When the band of the Si-O stretch of OH bonded to Si (mixed with the bend of OH bonded to Si; motion of the slab's own bonds; the higher in wavenumber of 2 such; 4 modes per cell) on (101)-oriented alpha-cristobalite SiO2 with 4.9 Q3 Si-OH surface sites per nm² (cell covering 1.6 square nanometres) is calculated with r²SCAN+rVV10 (remark: such values missed their lab check in r2SCAN+rVV10), the harmonic wavenumber (intensity-weighted mean) is 953 cm-1. We ran r2SCAN meta-GGA on an O atom (bonded to 1 In and 2 Ga at 1.88 to 2.07 Å) in a-InGaO (In:Ga = 1:5) (sample 5, generated by quenching, no defect introduced) (remark: such values missed their lab check; a learned potential made the glass) and found that its quadrupole coupling C_Q of ¹⁷O is 5.32 MHz and its field-gradient asymmetry η is 0.27.